Crystal & Symmetry & Case & Theory & Remark & Result \\
\hline
Ni$_{5}$Si$_{3}$ & P6$_{3}$/mcm, no. 193 & neutral $\mathrm{V_{Ni}}$ (5-fold site), 32-site supercell & r2SCAN+rVV10 & doubtful: the average over energy may be far from the value at the Fermi level itself, and can even change the other way & density of electronic states g(E) within roughly 0.4 eV on either side of the Fermi level 0.358 states/eV per atom \\
GeSe$_{2}$ & Fdd2, no. 43 & - & MACE-MPA-0 (machine-learned potential) & - & V/N 28.8 Å^3/atom \\
(11$\bar{2}$0) Hf$_{2}$PtNiSi$_{2}$ surface & R3m, no. 160 & d$_{slab}$ = 6.3 Å & r2SCAN+rVV10 & - & work function φ 4.23 eV \\
(100) Sr$_{2}$Ag$_{2}$Ga surface & C2/c, no. 15 & d$_{slab}$ = 15.0 Å & r²SCAN & - & mean nearest-neighbour (NN) spacing 2.923 Å; geometric slab thickness excluding atomic radii 13.31 Å; smallest interatomic separation 2.671 Å \\
Pd$_{2}$AuZn & Fm$\bar{3}$m, no. 225 & - & GGA-PBEsol & - & E$_{form}$ -0.33 eV per atom \\
(101) WNi$_{3}$Zn$_{2}$ surface & P4/mmm, no. 123 & d$_{slab}$ = 12.9 Å & MS-PBEl & - & density of electronic states g(E) within roughly 0.2 eV on either side of the Fermi level 0.576 states/eV per atom \\
(100) Mn$_{3}$B$_{4}$ surface & Immm, no. 71 & d$_{slab}$ = 5.8 Å & HSE & - & net spin moment 1.31 μB per atom \\
CdSnO3 & Pnma & (100) surface, 11.2 Å film & r2SCAN+rVV10 & - & CBM depth below vacuum 5.25 eV \\
AsTe2 & P-3m1 & (11-20) surface, 14.5 Å film & GGA-PBEsol & - & mean nearest-neighbour (NN) spacing 2.802 Å; geometric slab thickness excluding atomic radii 12.41 Å; smallest interatomic separation 2.652 Å \\
Ba$_{3}$V$_{4}$O$_{13}$ & C2/c, no. 15 & $\mathrm{Br_{O}}$ (site 1 of 7), 1 in every 26 substituted & r²SCAN & - & substitution energy 3.93 eV \\
(110) Sc$_{3}$BiTe$_{2}$ surface & I4/mmm, no. 139 & d$_{slab}$ = 11.7 Å & TM & doubtful: it includes the strain energy of another functional's geometry & surface energy γ 0.44 J/m^2 \\
Mg$_{2}$Zr$_{2}$Zn & - & (001) film, ~10 Å thick, indexed on the ordered crystal's axes & HISS+SOC & - & density of electronic states g(E) within roughly 0.2 eV on either side of the Fermi level 0.546 states/eV per atom \\